At the PBEsol level, aluminum nitride in R3m shows an energy relative to the wurtzite structure of 13.91 meV/atom.
According to r2SCAN+D3(BJ), zinc-blende BeS in F-43m has an energy relative to the wurtzite structure of -7.79 meV/atom.
According to PBEsol+D3(BJ), zincblende gallium(III) nitride in F-43m (remark: doubtful: it includes the strain energy of another functional's geometry) has an energy relative to the wurtzite structure of 6.25 meV/atom.
At the PET-MAD-S 1.6 (machine-learned potential) level, BeTe in P42/mnm shows an energy relative to the wurtzite structure of 56.15 meV/atom.
According to HSE06, lanthanum nitride in P6_3/mmc (remark: doubtful: it includes the strain energy of another functional's geometry) has an energy relative to the wurtzite structure of 280.4 meV/atom.
At the PBEsol+D4 level, B1 magnesium selenide shows an energy relative to the wurtzite structure of -81.05 meV/atom.
According to vdW-DF3-opt2, wurtzite cadmium(II) oxide (Cmc2₁ starting structure) has an energy relative to the wurtzite structure of 0.000 meV/atom.